DFT results

Br6K2Sn (P2_1/c); r2SCAN+rVV10; mean Bader basin volume (K): 22.1 Å³; mean Bader basin volume (Sn): 14.5 Å³; mean Bader basin volume (Br): 38.1 Å³
Mg2Ni3Sn (R-3m); DFT-r2SCAN; mean Bader basin volume (Mg): 6.1 Å³; mean Bader basin volume (Ni): 18.2 Å³; mean Bader basin volume (Sn): 23.2 Å³
InSe3Y (R3m); r2SCAN+rVV10; mean Bader basin volume (Y): 15.2 Å³; mean Bader basin volume (In): 21.1 Å³; mean Bader basin volume (Se): 35.9 Å³
C7H12N6 (P-1); r2SCAN+rVV10; mean Bader basin volume (C): 8.0 Å³; mean Bader basin volume (H): 4.8 Å³; mean Bader basin volume (N): 13.8 Å³
InPdY4 (F-43m); DFT-r2SCAN; mean Bader basin volume (Y): 21.8 Å³; mean Bader basin volume (Pd): 36.5 Å³; mean Bader basin volume (In): 38.4 Å³
As4NiPd3Zr3 (Pm); DFT-r2SCAN; mean Bader basin volume (Zr): 14.0 Å³; mean Bader basin volume (Ni): 13.6 Å³; mean Bader basin volume (Pd): 18.1 Å³; mean Bader basin volume (As): 21.1 Å³
Cu4Si4Tm3 (Immm); DFT-r2SCAN; mean Bader basin volume (Tm): 14.6 Å³; mean Bader basin volume (Cu): 14.0 Å³; mean Bader basin volume (Si): 19.3 Å³
hexagonal GeSb2Te4 (R-3m); r2SCAN+rVV10; mean Bader basin volume (Ge): 20.2 Å³; mean Bader basin volume (Sb): 25.6 Å³; mean Bader basin volume (Te): 36.3 Å³
Sc3Pd2Al (P4/mmm); DFT-r2SCAN; mean Bader basin volume (Sc): 11.4 Å³; mean Bader basin volume (Pd): 25.4 Å³; mean Bader basin volume (Al): 25.4 Å³
Pd2PtY5 (I4/mcm); DFT-r2SCAN; mean Bader basin volume (Y): 18.5 Å³; mean Bader basin volume (Pd): 30.5 Å³; mean Bader basin volume (Pt): 42.0 Å³
IRhTe (C2/m); r2SCAN+rVV10; mean Bader basin volume (Rh): 17.7 Å³; mean Bader basin volume (Te): 31.1 Å³; mean Bader basin volume (I): 34.9 Å³
CdHf2 (I4/mmm); DFT-r2SCAN; mean Bader basin volume (Hf): 19.7 Å³; mean Bader basin volume (Cd): 24.6 Å³
Na2LaScTe4 (P2/m); r2SCAN+rVV10; mean Bader basin volume (Na): 10.2 Å³; mean Bader basin volume (La): 22.9 Å³; mean Bader basin volume (Sc): 12.4 Å³; mean Bader basin volume (Te): 48.9 Å³
Pt5ZnAl2 (Cmmm); DFT-r2SCAN; mean Bader basin volume (Pt): 19.1 Å³; mean Bader basin volume (Zn): 9.9 Å³; mean Bader basin volume (Al): 5.2 Å³
SrLaGa4 (P6/mmm); DFT-r2SCAN; mean Bader basin volume (Sr): 21.1 Å³; mean Bader basin volume (La): 23.8 Å³; mean Bader basin volume (Ga): 25.9 Å³
CoCrTa (Imma); DFT-r2SCAN; mean Bader basin volume (Ta): 14.9 Å³; mean Bader basin volume (Cr): 11.6 Å³; mean Bader basin volume (Co): 13.2 Å³
C10H10AgClN4O4S (P2_12_12); r2SCAN+rVV10; mean Bader basin volume (Cl): 5.7 Å³
C6H2F4 (P2_1/c); r2SCAN+rVV10; mean Bader basin volume (C): 9.2 Å³; mean Bader basin volume (H): 5.4 Å³; mean Bader basin volume (F): 14.9 Å³
Ni6Pd5Pt (Immm); DFT-r2SCAN; mean Bader basin volume (Ni): 10.7 Å³; mean Bader basin volume (Pd): 14.9 Å³; mean Bader basin volume (Pt): 16.9 Å³
C13H12ClN3O3S (P-1); r2SCAN+rVV10; mean Bader basin volume (C): 9.9 Å³; mean Bader basin volume (H): 5.5 Å³; mean Bader basin volume (O): 17.5 Å³; mean Bader basin volume (N): 14.2 Å³; mean Bader basin volume (S): 5.7 Å³; mean Bader basin volume (Cl): 31.2 Å³
Ag3Au4Zn2 (C2/m); DFT-r2SCAN; mean Bader basin volume (Ag): 16.0 Å³; mean Bader basin volume (Au): 19.4 Å³; mean Bader basin volume (Zn): 12.2 Å³
Cl6K2TlU (C2/m); r2SCAN+U; mean Bader basin volume (K): 23.3 Å³; mean Bader basin volume (Tl): 32.9 Å³; mean Bader basin volume (U): 21.8 Å³; mean Bader basin volume (Cl): 37.7 Å³
C12H26Br2CaN6O8 (P-1); r2SCAN+rVV10; mean Bader basin volume (Ca): 12.0 Å³; mean Bader basin volume (C): 8.0 Å³; mean Bader basin volume (O): 17.9 Å³; mean Bader basin volume (N): 14.9 Å³; mean Bader basin volume (H): 4.0 Å³; mean Bader basin volume (Br): 42.5 Å³
AuCTh3 (Cmcm); DFT-r2SCAN; mean Bader basin volume (Th): 25.7 Å³; mean Bader basin volume (Au): 30.6 Å³; mean Bader basin volume (C): 15.8 Å³